| Crystal | Symmetry | System | Method | Result |
|---|---|---|---|---|
| SrH$_2$ | Fm$\bar{3}$m | temperature: 300 | Boltzmann equation in PET-MAD, on a structure that the potential relaxed and DFT didn't | isotropic average of the lattice thermal conductivity κ$_l$ at room temperature from MLP-based BTE calculations 32.78 W/m-K; lattice thermal conductivity (LTC) along the highest-LTC direction, MLFF-based BTE, 300 K 32.78 W/m-K; lattice thermal conductivity along the least conductive direction at room temperature (BTE, machine-learned potential) 32.78 W/m-K; ratio of largest to smallest principal lattice thermal conductivity at room temperature from the phonon Boltzmann equation with a machine-learnt potential 1.00; orientation-averaged phonon thermal conductivity at room temperature excluding phonon-isotope scattering (BTE with MLIP force constants) 33.57 W/m-K; mode-averaged relative phonon linewidth ⟨Γ/ω⟩ (MLFF + BTE, 300 K) 1.8 % |
| Cd$_2$LaSbO$_6$ | R3 | - | HSE06 | computed energy gap 3.23 eV |
| Ni$_5$Ta$_3$P$_4$ | Pm | - | r2SCAN | current spin polarization P (majority minus minority) 0.0 %; lowest plasma frequency ω$_p$ along any direction 2.23 eV; maximum plasma frequency over all directions 2.56 eV; ρ$_{0λ}$ 20.1 10⁻¹⁶ Ω m²; ρλ along the best axis 17.3 10⁻¹⁶ Ω m²; resistivity × electron MFP, worst axis 22.7 10⁻¹⁶ Ω m² |
| CsRbCl2F2 | I4mm | - | r²SCAN+rVV10 | crystallographic density D$_x$ 3.48 g/cc; ΔE vs. competing phases 8 meV atom⁻¹; cohesive energy per atom 3.06 eV atom⁻¹ |